{"compound": "Hf(OiPr)4 adsorbed on amorphous SiO2 with 2.1 OSiMe3 and 2.1 OH per nm²", "system": "coverage 0.69 per nm², reacted: split into HfSiC12H30O4 (with C3H9OSi from the surface, on O) and C3H7O (on Si), 1 Hf-O bond opened", "method": "rev-vdW-DF2//r2SCAN+rVV10", "remark": "not checked against measurements; one small patch, and a learned potential made the glass; counts from the monomer, though the vapour can be largely dimers; the surface is metastable, as it has a lower form; other products may be lower", "energy change on reactive adsorption of the gas-phase molecule (negative if exothermic) [eV]": -0.83}
{"compound": "H2O2/Si(100)-(2×1) with NH2 and H on opposite ends of each dimer and every NH2 on the same side of the row", "system": "coverage 0.85 per nm², reacted: split into OH2 (unbound) and O (on Si), 1 O-O and 1 O-H bonds opened and 1 O-H bond formed", "method": "r2SCAN+rVV10", "remark": "not checked against measurements; other products may be lower", "energy change on reactive adsorption of the gas-phase molecule (negative if exothermic) [eV]": -5.99}